Simulation summary

We ran r2SCAN and r2SCAN+rVV10 on ordered Sn₀.₅Ge₀.₅S (Pmc2₁) and found that its max. polar LO freq. is 323 1/cm. We ran r2SCAN meta-GGA on MnFeB₃ (Cmcm) and found that its wavenumber shift per unit pressure of the highest-lying mode is 5.0 cm-1/GPa, its mode Grüneisen parameter γ of the highest optical phonon is 1.23, its lowest Grüneisen parameter among modes from 50 cm-1 upward is 0.71 and its K0 is 219 GPa. When IrAsTe (P2₁3) is calculated with r2SCAN meta-GGA, the max. polar LO freq. is 256 1/cm. When FrAuSiS₃ (C2/m) (calculated at 600 K) is calculated with r2SCAN+rVV10, the cutoff frequency for 50% of the phonon heat transport in 100 nm grains is 27 1/cm and the cutoff frequency for 90% of the phonon heat transport in 100 nm grains is 349 1/cm. We ran r2SCAN+rVV10 on Ba2CaIn2P4 (C2/m) and found that its square root of the per-axis mean-square displacement (MSD) of Ba at 298 K is 0.109 angstrom, its square root of the per-axis mean-square displacement (MSD) of Ca at 298 K is 0.106 angstrom, its square root of the per-axis mean-square displacement (MSD) of In at 298 K is 0.100 angstrom and its square root of the per-axis mean-square displacement (MSD) of P at 298 K is 0.099 angstrom. We ran r2SCAN+U on GdMnGe2O7 (Cmme) (at 600 K) and found that its cutoff frequency for 50% of the phonon heat transport in 100 nm grains is 77 1/cm and its cutoff frequency for 90% of the phonon heat transport in 100 nm grains is 347 1/cm. We ran r2SCAN with spin–orbit coupling on holes in Lu2MgGe2 (P4/mbm) (remark: The undoped crystal's own electrons and holes change the coefficient by 10 μV/K or more up to 10²¹ per cm³ at 300 K, up to 10²¹ at 600 K and up to 10²¹ at 900 K, and the second set's often at heavier doping and lower temperature too. Those values hang on the overlap, and on giving electrons and holes the same relaxation time. r2SCAN can close a real gap. HSE06 gives these bands no gap) and found that its S at carrier concentration 1e+18 cm⁻³ and T = 600 K is 5 μV K⁻¹, its S at carrier concentration 1e+19 cm⁻³ and T = 600 K is 5 μV K⁻¹, its S at carrier concentration 1e+20 cm⁻³ and T = 600 K is 5 μV K⁻¹ and its S at carrier concentration 1e+21 cm⁻³ and T = 600 K is 3 μV K⁻¹. When electron transport in Cu₂SnSe₂S (Cmc2₁) is calculated with r2SCAN with spin–orbit coupling (remark: The undoped crystal's own electrons and holes change the coefficient by 10 μV/K or more up to 10¹⁸ per cm³ at 300 K, up to 10¹⁹ at 600 K and up to 10²⁰ at 900 K, and the second set's often at heavier doping and lower temperature too. Those values hang on the gap, and on giving electrons and holes the same relaxation time. r2SCAN usually makes a gap too narrow. HSE06 gives these bands a gap of 0.43 eV), the S at carrier concentration 1e+18 cm⁻³ and T = 900 K is -70 μV K⁻¹, the S at carrier concentration 1e+19 cm⁻³ and T = 900 K is -82 μV K⁻¹, the S at carrier concentration 1e+20 cm⁻³ and T = 900 K is -146 μV K⁻¹ and the S at carrier concentration 1e+21 cm⁻³ and T = 900 K is -100 μV K⁻¹.